Computed values

Q: What does r²SCAN-D4/SMD//B3LYP-D4 give for the aqueous cleavage of the Si-Si bond of Si(SiH3)2(OH)-SiH3 (a cluster model of silicon) by OH⁻ (no further explicit waters, etchant at 1 mol/L, associative path) (remark: this method missed its lab check; with so few waters the separated reactants lie too high, so the etchant seems too reactive)?
A: The Gibbs energy of the reactant complex relative to the separated reactants (25 °C) is -65.6 kJ/mol, the Gibbs energy of the first transition state relative to the separated reactants (Si-O forms and H transfer, 25 °C) is 0.1 kJ/mol, the Gibbs energy of the first intermediate relative to the separated reactants (adduct, 25 °C) is -47.3 kJ/mol, the Gibbs energy of the second transition state relative to the separated reactants (Si-Si breaks, 25 °C) is -34.8 kJ/mol, the Gibbs energy of the second intermediate relative to the separated reactants (with the bond broken and a new group on the center, 25 °C) is -53.2 kJ/mol and the Gibbs energy of the third transition state relative to the separated reactants (H transfer, 25 °C) is -56.6 kJ/mol.

Task: estimate the ωB97M-V/SMD//B3LYP-D4 result for the breaking by OH⁻ in the presence of N(CH3)4⁺, in water, of the Si-Si bond of a corner Si(OH)-Si on a ten-atom silicon cage capped with H (a (111)-face cluster model of silicon) (3 further explicit waters, etchant at 1 mol/L, its parts already together, direct path with no adduct) (remark: this method missed its lab check).
Answer: Gibbs energy of the reactant complex relative to the separated reactants (25 °C) -25.9 kJ/mol, Gibbs energy of the first transition state relative to the separated reactants (Si-O forms, Si-Si breaks and H transfer, 25 °C) 42.2 kJ/mol, Gibbs energy of the intermediate relative to the separated reactants (with the bond broken and a new group on the center, 25 °C) -6.2 kJ/mol, Gibbs energy of the second transition state relative to the separated reactants (H transfer, 25 °C) 9.0 kJ/mol and Gibbs energy of the product complex relative to the separated reactants (25 °C) -95.8 kJ/mol

Q: What does ωB97M-V/C-PCM//B3LYP-D4 give for the aqueous cleavage of the Si-As bond of SiH2(OH)-AsH2 (a cluster model of arsenic-doped silicon) by HF2⁻ with NH4⁺ (3 further explicit waters, etchant at 1 mol/L, its parts already together, associative path) (remark: this method missed its lab check)?
A: The Gibbs energy of the reactant complex relative to the separated reactants (25 °C) is 29.3 kJ/mol, the Gibbs energy of the first transition state relative to the separated reactants (Si-F forms and H transfer, 25 °C) is 49.1 kJ/mol, the Gibbs energy of the intermediate relative to the separated reactants (adduct, 25 °C) is 36.5 kJ/mol and the Gibbs energy of the product complex relative to the separated reactants (25 °C) is -70.6 kJ/mol.

Task: estimate the ωB97M-V/SMD//B3LYP-D4 result for the aqueous cleavage of the Si-N bond of Si(OH)3-NH2 (a cluster model of silicon nitride) by OH⁻ (6 further explicit waters, etchant at 1 mol/L, associative path) (remark: this method missed its lab check).
Answer: Gibbs energy of the reactant complex relative to the separated reactants (25 °C) -16.0 kJ/mol, Gibbs energy of the first transition state relative to the separated reactants (Si-O forms and 2 H transfers, 25 °C) 33.5 kJ/mol, Gibbs energy of the intermediate relative to the separated reactants (adduct, 25 °C) -12.5 kJ/mol, Gibbs energy of the second transition state relative to the separated reactants (Si-N breaks, 25 °C) -10.6 kJ/mol and Gibbs energy of the product complex relative to the separated reactants (25 °C) -62.3 kJ/mol

Q: What does LC-ωPBE-D3(BJ)/SMD//B3LYP-D4 give for H2O2 oxidation of the Si–H bond of the Si model cluster SiH(SiH3)2–H in water (6 further explicit waters, etchant at 1 mol/L, multistep oxidation) (remark: this method missed its lab check)?
A: The Gibbs energy of the reactant complex relative to the separated reactants (25 °C) is 28.9 kJ/mol, the Gibbs energy of the first transition state relative to the separated reactants (Si-O forms, 25 °C) is 109.8 kJ/mol, the Gibbs energy of the intermediate relative to the separated reactants (adduct, 25 °C) is 98.4 kJ/mol, the Gibbs energy of the second transition state relative to the separated reactants (H-O forms, Si-H breaks, O-O breaks and H transfer, 25 °C) is 168.7 kJ/mol and the Gibbs energy of the product complex relative to the separated reactants (25 °C) is -378.7 kJ/mol.

Q: What does PBE0-D3(BJ)/SMD//B3LYP-D4 give for SiH(OH)2-SiH3 + OH⁻ + N(CH3)4⁺ (aqueous Si–Si cleavage, Si cluster model) (3 further explicit waters, etchant at 1 mol/L, its parts already together, associative path) (remark: this method missed its lab check)?
A: The Gibbs energy of the reactant complex relative to the separated reactants (25 °C) is -25.7 kJ/mol, the Gibbs energy of the first intermediate relative to the separated reactants (adduct, 25 °C) is 6.0 kJ/mol, the Gibbs energy of the second transition state relative to the separated reactants (Si-Si breaks, 25 °C) is 11.6 kJ/mol, the Gibbs energy of the second intermediate relative to the separated reactants (with the bond broken and a new group on the center, 25 °C) is -29.4 kJ/mol, the Gibbs energy of the third transition state relative to the separated reactants (H transfer, 25 °C) is -26.3 kJ/mol and the Gibbs energy of the product complex relative to the separated reactants (25 °C) is -112.0 kJ/mol.

Task: estimate the ωB97M-V/C-PCM//B3LYP-D4 result for H3PO4-assisted hydrolysis of the Si–H bond of the silicon cluster model Si(SiH3)2(OH)-H in aqueous solution (3 further explicit waters, etchant at 1 mol/L, associative path) (remark: this method missed its lab check).
Answer: Gibbs energy of the reactant complex relative to the separated reactants (25 °C) 16.6 kJ/mol, Gibbs energy of the first transition state relative to the separated reactants (Si-O forms and 2 H transfers, 25 °C) 105.2 kJ/mol, Gibbs energy of the first intermediate relative to the separated reactants (adduct, 25 °C) 93.8 kJ/mol, Gibbs energy of the second intermediate relative to the separated reactants (adduct, 25 °C) 110.1 kJ/mol, Gibbs energy of the third transition state relative to the separated reactants (Si-H breaks and H transfer, 25 °C) 113.4 kJ/mol and Gibbs energy of the product complex relative to the separated reactants (25 °C) -57.8 kJ/mol

Q: What does ωB97M-V/C-PCM//B3LYP-D4 give for hydrolysis of the Si–O bond in SiF3-OHf(OH)3 (hafnium silicate cluster model) by water in aqueous solution (3 further explicit waters, in pure water, associative path) (remark: this method missed its lab check; includes the metal's uptake of water; the metal may hold too few waters; forms with a further bridge, which can be much lower, were left out)?
A: The Gibbs energy of the reactant complex relative to the separated reactants (25 °C) is -74.1 kJ/mol, the Gibbs energy of the first transition state relative to the separated reactants (Si-O forms and H transfer, 25 °C) is -45.1 kJ/mol, the Gibbs energy of the first intermediate relative to the separated reactants (adduct, 25 °C) is -71.0 kJ/mol, the Gibbs energy of the second transition state relative to the separated reactants (2 H transfers, 25 °C) is -29.1 kJ/mol, the Gibbs energy of the second intermediate relative to the separated reactants (adduct, 25 °C) is -46.6 kJ/mol and the Gibbs energy of the third transition state relative to the separated reactants (Si-O forms, 25 °C) is -37.1 kJ/mol.

Q: What does ωB97M-V/SMD//B3LYP-D4 give for the oxidative attack of aqueous HO2⁻ on the Si–Ge bond of the Si(GeH3)(OH)F–GeH3 cluster model of SiGe (3 further explicit waters, etchant at 1 mol/L, multistep oxidation) (remark: this method missed its lab check)?
A: The Gibbs energy of the reactant complex relative to the separated reactants (25 °C) is -24.2 kJ/mol, the Gibbs energy of the first transition state relative to the separated reactants (Si-O forms and 2 H transfers, 25 °C) is 17.6 kJ/mol, the Gibbs energy of the first intermediate relative to the separated reactants (adduct, 25 °C) is -25.9 kJ/mol, the Gibbs energy of the second transition state relative to the separated reactants (Si-Ge breaks, 25 °C) is -18.5 kJ/mol, the Gibbs energy of the second intermediate relative to the separated reactants (with the bond broken and a new group on the center, 25 °C) is -36.0 kJ/mol and the Gibbs energy of the third transition state relative to the separated reactants (Ge-O forms, O-O breaks and H transfer, 25 °C) is 9.9 kJ/mol.

Task: estimate the PBE0-D3(BJ)/SMD//B3LYP-D4 result for the cleavage of the Si–O bond by H3PO4 in water for the SiF3-OSiH3 cluster model of SiO2 (4 further explicit waters, etchant at 1 mol/L, associative path) (remark: this method missed its lab check).
Answer: Gibbs energy of the reactant complex relative to the separated reactants (25 °C) 20.8 kJ/mol, Gibbs energy of the first transition state relative to the separated reactants (Si-O forms, 25 °C) 24.2 kJ/mol, Gibbs energy of the first intermediate relative to the separated reactants (adduct, 25 °C) 1.3 kJ/mol, Gibbs energy of the second transition state relative to the separated reactants (Si-O forms, 25 °C) 34.7 kJ/mol, Gibbs energy of the second intermediate relative to the separated reactants (adduct, 25 °C) 12.1 kJ/mol and Gibbs energy of the third intermediate relative to the separated reactants (adduct, 25 °C) 22.5 kJ/mol

Task: estimate the LC-ωPBE-D3(BJ)/SMD//B3LYP-D4 result for the aqueous cleavage of the Hf-N bond of Hf(OH)3-NH2 (a cluster model of the oxidised surface of a nitride of Hf) by HF (3 further explicit waters, etchant at 1 mol/L, a path on which the metal first binds the new group) (remark: this method missed its lab check; includes the metal's uptake of water; the metal may hold too few waters).
Answer: Gibbs energy of the reactant complex relative to the separated reactants (25 °C) -130.2 kJ/mol, Gibbs energy of the first transition state relative to the separated reactants (Hf-F forms, 25 °C) -87.0 kJ/mol, Gibbs energy of the intermediate relative to the separated reactants (with the bond whole and a new group other than water on the metal, 25 °C) -167.8 kJ/mol, Gibbs energy of the second transition state relative to the separated reactants (Hf-N breaks, 25 °C) -110.1 kJ/mol and Gibbs energy of the product complex relative to the separated reactants (25 °C) -159.4 kJ/mol

Q: What does PBE0-D3(BJ)/SMD//B3LYP-D4 give for the NH3-mediated oxidation of the Ge-H linkage of cluster GeH2(GeH3)-H (Ge model) by H2O2 in H2O (3 further explicit waters, etchant at 1 mol/L, its parts already together, one-step oxidation) (remark: this method missed its lab check)?
A: The Gibbs energy of the reactant complex relative to the separated reactants (25 °C) is 25.7 kJ/mol, the Gibbs energy of the transition state relative to the separated reactants (Ge-O forms, H-O forms, Ge-H breaks, O-O breaks and H transfer, 25 °C) is 131.4 kJ/mol and the Gibbs energy of the product complex relative to the separated reactants (25 °C) is -328.8 kJ/mol.

Q: What does PBE0-D3(BJ)/SMD//B3LYP-D4 give for the aqueous cleavage of the Sn-O bond of Sn(CH3)2(OH)-OSn(OH)2CH3 (a cluster model of a tin-oxo resist) by H2O2 (keeping its O-O bond) (3 further explicit waters, etchant at 1 mol/L, a path on which the metal first binds the new group) (remark: this method missed its lab check; includes the metal's uptake of water; the metal may hold too few waters; forms with a further bridge, which can be much lower, were left out)?
A: The Gibbs energy of the reactant complex relative to the separated reactants (25 °C) is -2.5 kJ/mol, the Gibbs energy of the first transition state relative to the separated reactants (Sn-O forms and H transfer, 25 °C) is 17.4 kJ/mol, the Gibbs energy of the intermediate relative to the separated reactants (with the bond whole and a new group other than water on the metal, 25 °C) is -3.6 kJ/mol and the Gibbs energy of the product complex relative to the separated reactants (25 °C) is 2.0 kJ/mol.

Q: What does PBE0-D3(BJ)/SMD//B3LYP-D4 give for the aqueous cleavage of the Si-C bond of SiF3-C≡CH (a cluster model of a low-k film, as made or after a plasma) by acid hydrolysis with H3O⁺ (3 further explicit waters, etchant at 1 mol/L, associative path) (remark: this method missed its lab check; probably too high, as the hydronium must stay beside the bond)?
A: The Gibbs energy of the reactant complex relative to the separated reactants (25 °C) is 34.7 kJ/mol, the Gibbs energy of the first transition state relative to the separated reactants (Si-O forms and 2 H transfers, 25 °C) is 84.8 kJ/mol, the Gibbs energy of the intermediate relative to the separated reactants (adduct, 25 °C) is 51.0 kJ/mol, the Gibbs energy of the second transition state relative to the separated reactants (Si-C breaks and H transfer, 25 °C) is 117.8 kJ/mol and the Gibbs energy of the product complex relative to the separated reactants (25 °C) is -19.7 kJ/mol.

Task: estimate the r²SCAN-D4/SMD//B3LYP-D4 result for In-O bond breaking by H2O in the water-solvated In(OH)2(H2O)-OIn(OH)2(H2O) cluster model of In2O3 (3 further explicit waters, in pure water, hydrolysis) (remark: this method missed its lab check; includes the metal's uptake of water; the metal may hold too few waters; forms with a further bridge, which can be much lower, were left out).
Answer: Gibbs energy of the reactant complex relative to the separated reactants (25 °C) -62.6 kJ/mol, Gibbs energy of the transition state relative to the separated reactants (In-O breaks, 25 °C) -34.3 kJ/mol and Gibbs energy of the product complex relative to the separated reactants (25 °C) -39.7 kJ/mol

Q: What does ωB97M-V/C-PCM//B3LYP-D4 give for Si-H bond oxidation of an edge Si(OH)-H on an H-terminated ten-silicon cage cluster representing Si(100), by aqueous H2O2 with HF (3 further explicit waters, etchant at 1 mol/L, its parts already together, multistep oxidation) (remark: this method missed its lab check)?
A: The Gibbs energy of the reactant complex relative to the separated reactants (25 °C) is 26.1 kJ/mol, the Gibbs energy of the first transition state relative to the separated reactants (Si-O forms and 2 H transfers, 25 °C) is 79.3 kJ/mol, the Gibbs energy of the intermediate relative to the separated reactants (adduct, 25 °C) is 69.3 kJ/mol, the Gibbs energy of the second transition state relative to the separated reactants (H-O forms, Si-H breaks, O-O breaks and 2 H transfers, 25 °C) is 114.2 kJ/mol and the Gibbs energy of the product complex relative to the separated reactants (25 °C) is -423.9 kJ/mol.

Q: What does r²SCAN-D4/SMD//B3LYP-D4 give for the aqueous cleavage of the Si-N bond of Si(OPO(OH)2)(OH)2-NHSiH3 (a cluster model of nitride in phosphoric acid) by H3PO4 with H3O⁺ (3 further explicit waters, etchant at 1 mol/L, its parts already together, associative path) (remark: this method missed its lab check)?
A: The Gibbs energy of the reactant complex relative to the separated reactants (25 °C) is -10.8 kJ/mol, the Gibbs energy of the first transition state relative to the separated reactants (Si-O forms and H transfer, 25 °C) is 3.5 kJ/mol, the Gibbs energy of the intermediate relative to the separated reactants (adduct, 25 °C) is -24.3 kJ/mol, the Gibbs energy of the second transition state relative to the separated reactants (Si-N breaks, 25 °C) is 1.2 kJ/mol and the Gibbs energy of the product complex relative to the separated reactants (25 °C) is -82.0 kJ/mol.

Task: estimate the LC-ωPBE-D3(BJ)/SMD//B3LYP-D4 result for hydrolysis of the Si–O bond in SiF3-OSn(OH)3 (tin silicate cluster model) by water in aqueous solution (3 further explicit waters, in pure water, associative path) (remark: this method missed its lab check; includes the metal's uptake of water; the metal may hold too few waters; forms with a further bridge, which can be much lower, were left out).
Answer: Gibbs energy of the reactant complex relative to the separated reactants (25 °C) -44.2 kJ/mol, Gibbs energy of the first transition state relative to the separated reactants (Si-O forms, 25 °C) -14.4 kJ/mol, Gibbs energy of the first intermediate relative to the separated reactants (adduct, 25 °C) -23.3 kJ/mol, Gibbs energy of the second intermediate relative to the separated reactants (adduct, 25 °C) -40.1 kJ/mol, Gibbs energy of the third transition state relative to the separated reactants (2 H transfers, 25 °C) -10.1 kJ/mol and Gibbs energy of the third intermediate relative to the separated reactants (adduct, 25 °C) -29.9 kJ/mol

Q: What does PBE0-D3(BJ)/SMD//B3LYP-D4 give for the aqueous cleavage of the Si-N bond of SiF3-N(SiH3)2 (a cluster model of silicon nitride) by OH⁻ (6 further explicit waters, etchant at 1 mol/L, associative path) (remark: this method missed its lab check)?
A: The Gibbs energy of the reactant complex relative to the separated reactants (25 °C) is 33.9 kJ/mol, the Gibbs energy of the first intermediate relative to the separated reactants (adduct, 25 °C) is -70.5 kJ/mol, the Gibbs energy of the second intermediate relative to the separated reactants (adduct, 25 °C) is -25.8 kJ/mol, the Gibbs energy of the third transition state relative to the separated reactants (3 H transfers, 25 °C) is 3.0 kJ/mol, the Gibbs energy of the third intermediate relative to the separated reactants (adduct, 25 °C) is -48.0 kJ/mol and the Gibbs energy of the product complex relative to the separated reactants (25 °C) is -89.1 kJ/mol.

Task: estimate the r²SCAN-D4/SMD//B3LYP-D4 result for the aqueous cleavage of the Si-O bond of Si(C(CH3)3)(CH3)2-OSiH3 (a cluster model of a silylated oxide or low-k film) by F⁻ (3 further explicit waters, etchant at 1 mol/L, associative path) (remark: this method missed its lab check).
Answer: Gibbs energy of the reactant complex relative to the separated reactants (25 °C) 31.8 kJ/mol, Gibbs energy of the first transition state relative to the separated reactants (Si-F forms, 25 °C) 100.1 kJ/mol, Gibbs energy of the intermediate relative to the separated reactants (adduct, 25 °C) 97.0 kJ/mol, Gibbs energy of the second transition state relative to the separated reactants (Si-O breaks, 25 °C) 105.3 kJ/mol and Gibbs energy of the product complex relative to the separated reactants (25 °C) 45.6 kJ/mol

Q: What does ωB97M-V/SMD//B3LYP-D4 give for the B(OH)2-OSi(OH)3 + HF reaction in water (B–O cleavage, borosilicate glass cluster model) (2 further explicit waters, etchant at 1 mol/L, associative path) (remark: this method missed its lab check)?
A: The Gibbs energy of the reactant complex relative to the separated reactants (25 °C) is 20.6 kJ/mol, the Gibbs energy of the first transition state relative to the separated reactants (B-F forms and H transfer, 25 °C) is 57.7 kJ/mol, the Gibbs energy of the first intermediate relative to the separated reactants (adduct, 25 °C) is 28.7 kJ/mol, the Gibbs energy of the second intermediate relative to the separated reactants (adduct, 25 °C) is 33.7 kJ/mol, the Gibbs energy of the third transition state relative to the separated reactants (B-O breaks, 25 °C) is 43.5 kJ/mol and the Gibbs energy of the product complex relative to the separated reactants (25 °C) is 13.3 kJ/mol.

Task: estimate the ωB97M-V/C-PCM//B3LYP-D4 result for the aqueous Si(OH)2F-OSi(OH)3 + F⁻ reaction (Si–O cleavage, SiO2 cluster model) (1 further explicit water, etchant at 1 mol/L, associative path) (remark: this method missed its lab check; with so few waters the separated reactants lie too high, so the etchant seems too reactive).
Answer: Gibbs energy of the reactant complex relative to the separated reactants (25 °C) -43.3 kJ/mol, Gibbs energy of the first transition state relative to the separated reactants (Si-F forms, 25 °C) -25.2 kJ/mol, Gibbs energy of the intermediate relative to the separated reactants (adduct, 25 °C) -48.8 kJ/mol, Gibbs energy of the second transition state relative to the separated reactants (Si-O breaks, 25 °C) 17.7 kJ/mol and Gibbs energy of the product complex relative to the separated reactants (25 °C) -42.9 kJ/mol

Task: estimate the DLPNO-CCSD(T)/CBS//B3LYP-D4 plus ωB97M-V/SMD solvation result for the cleavage of the Si–Si bond in the Si cluster model SiH(SiH3)(OH)-SiH3 by aqueous NH2O⁻ (3 further explicit waters, etchant at 1 mol/L, associative path) (remark: this method missed its lab check).
Answer: Gibbs energy of the reactant complex relative to the separated reactants (25 °C) -19.2 kJ/mol, Gibbs energy of the first transition state relative to the separated reactants (Si-O forms and H transfer, 25 °C) 13.3 kJ/mol, Gibbs energy of the first intermediate relative to the separated reactants (adduct, 25 °C) -11.4 kJ/mol, Gibbs energy of the second transition state relative to the separated reactants (Si-Si breaks, 25 °C) 19.6 kJ/mol, Gibbs energy of the second intermediate relative to the separated reactants (with the bond broken and a new group on the center, 25 °C) 1.7 kJ/mol and Gibbs energy of the third transition state relative to the separated reactants (H transfer, 25 °C) 3.1 kJ/mol

Q: What does ωB97M-V/C-PCM//B3LYP-D4 give for Si–Si scission by NH2O⁻(aq) at Si(OH)F-Si in a Si(100) cluster model (edge site, H-terminated Si10 cage) (3 further explicit waters, etchant at 1 mol/L, associative path) (remark: this method missed its lab check)?
A: The Gibbs energy of the reactant complex relative to the separated reactants (25 °C) is -41.3 kJ/mol, the Gibbs energy of the first transition state relative to the separated reactants (Si-O forms and H transfer, 25 °C) is -13.4 kJ/mol, the Gibbs energy of the first intermediate relative to the separated reactants (adduct, 25 °C) is -49.9 kJ/mol, the Gibbs energy of the second transition state relative to the separated reactants (Si-Si breaks, 25 °C) is -39.5 kJ/mol, the Gibbs energy of the second intermediate relative to the separated reactants (with the bond broken and a new group on the center, 25 °C) is -48.3 kJ/mol and the Gibbs energy of the third transition state relative to the separated reactants (H transfer, 25 °C) is -37.0 kJ/mol.

Task: estimate the DLPNO-CCSD(T)/CBS//B3LYP-D4 plus ωB97M-V/SMD solvation result for aqueous-phase rupture of the Hf–N linkage in HfF3-NH2, a molecular model of surface-oxidised hafnium nitride, by water alone (3 further explicit waters, in pure water, hydrolysis) (remark: this method missed its lab check; includes the metal's uptake of water; the metal may hold too few waters).
Answer: Gibbs energy of the reactant complex relative to the separated reactants (25 °C) -156.2 kJ/mol, Gibbs energy of the transition state relative to the separated reactants (Hf-N breaks, 25 °C) -110.4 kJ/mol and Gibbs energy of the product complex relative to the separated reactants (25 °C) -157.6 kJ/mol

Q: What does ωB97M-V/SMD//B3LYP-D4 give for Si-O bond breaking by HF in aqueous solution at the Si(OH)-O corner of a Si4O6 cage otherwise decorated with H, modelling SiO2 (3 further explicit waters, etchant at 1 mol/L, associative path) (remark: this method missed its lab check)?
A: The Gibbs energy of the reactant complex relative to the separated reactants (25 °C) is 23.0 kJ/mol.

Task: estimate the PBE0-D3(BJ)/SMD//B3LYP-D4 result for aqueous-phase hydrolytic cleavage of the Si–H bond of Si(OH)3-H with H3O⁺ as the acid (3 further explicit waters, etchant at 1 mol/L, associative path) (remark: this method missed its lab check; probably too high, as the hydronium must stay beside the bond).
Answer: Gibbs energy of the reactant complex relative to the separated reactants (25 °C) 21.9 kJ/mol, Gibbs energy of the first intermediate relative to the separated reactants (adduct, 25 °C) 66.3 kJ/mol, Gibbs energy of the second intermediate relative to the separated reactants (adduct, 25 °C) 63.2 kJ/mol and Gibbs energy of the third transition state relative to the separated reactants (Si-H breaks and 2 H transfers, 25 °C) 113.9 kJ/mol

Q: What does DLPNO-CCSD(T)/CBS//B3LYP-D4 plus ωB97M-V/SMD solvation give for Si-N bond breaking by H2O (aqueous, Si3N4 cluster model Si(NH2)3-NH2) (no further explicit waters, etchant at 1 mol/L, associative path) (remark: this method missed its lab check)?
A: The Gibbs energy of the reactant complex relative to the separated reactants (25 °C) is 6.6 kJ/mol, the Gibbs energy of the first transition state relative to the separated reactants (Si-O forms and H transfer, 25 °C) is 103.4 kJ/mol, the Gibbs energy of the intermediate relative to the separated reactants (adduct, 25 °C) is 1.3 kJ/mol, the Gibbs energy of the second transition state relative to the separated reactants (Si-N breaks, 25 °C) is 4.1 kJ/mol and the Gibbs energy of the product complex relative to the separated reactants (25 °C) is -37.8 kJ/mol.

Task: estimate the r²SCAN-D4/SMD//B3LYP-D4 result for the aqueous Si(OSiH3)(OH)2-OSiH3 + F⁻ reaction (Si–O cleavage, SiO2 cluster model) (4 further explicit waters, etchant at 1 mol/L, associative path) (remark: this method missed its lab check).
Answer: Gibbs energy of the reactant complex relative to the separated reactants (25 °C) 1.5 kJ/mol, Gibbs energy of the first transition state relative to the separated reactants (Si-F forms, 25 °C) 32.2 kJ/mol, Gibbs energy of the intermediate relative to the separated reactants (adduct, 25 °C) 18.0 kJ/mol, Gibbs energy of the second transition state relative to the separated reactants (Si-O breaks, 25 °C) 50.0 kJ/mol and Gibbs energy of the product complex relative to the separated reactants (25 °C) 15.3 kJ/mol

Q: What does ωB97M-V/C-PCM//B3LYP-D4 give for the aqueous cleavage of the Ge-O bond of GeCl(OH)2-OGeH3 (a cluster model of GeO2) by HF with H3O⁺ (3 further explicit waters, etchant at 1 mol/L, its parts already together, associative path) (remark: this method missed its lab check)?
A: The Gibbs energy of the reactant complex relative to the separated reactants (25 °C) is 29.3 kJ/mol.

Task: estimate the ωB97M-V/C-PCM//B3LYP-D4 result for HF-induced splitting of InF2(H2O)-NHIn(OH)2(H2O) (InN model cluster) at its In–N bond with H3O⁺ as co-reactant under aqueous conditions (3 further explicit waters, etchant at 1 mol/L, its parts already together, a path on which the metal first binds the new group) (remark: this method missed its lab check; includes the metal's uptake of water; the metal may hold too few waters; forms with a further bridge, which can be much lower, were left out).
Answer: Gibbs energy of the reactant complex relative to the separated reactants (25 °C) -141.8 kJ/mol, Gibbs energy of the first transition state relative to the separated reactants (In-F forms, 25 °C) -117.9 kJ/mol, Gibbs energy of the intermediate relative to the separated reactants (with the bond whole and a new group other than water on the metal, 25 °C) -163.3 kJ/mol, Gibbs energy of the second transition state relative to the separated reactants (In-N breaks and 2 H transfers, 25 °C) -75.3 kJ/mol and Gibbs energy of the product complex relative to the separated reactants (25 °C) -186.8 kJ/mol

Task: estimate the ωB97M-V/SMD//B3LYP-D4 result for the breaking of the Al-O bond by HCl(aq) in aluminum silicate modeled as the cluster Al(OH)2(H2O)-OSi(OH)3 (3 further explicit waters, etchant at 1 mol/L, its parts already together, a path on which the metal first binds the new group) (remark: this method missed its lab check; includes the metal's uptake of water; the metal may hold too few waters; forms with a further bridge, which can be much lower, were left out).
Answer: Gibbs energy of the reactant complex relative to the separated reactants (25 °C) -48.0 kJ/mol